Computed values

When LiTiO2 (I41/amd) is calculated with a learned potential, the height above the crystal of the lowest other structure that a search finds, as a learned potential, and not DFT, relaxes both is 10 meV per atom.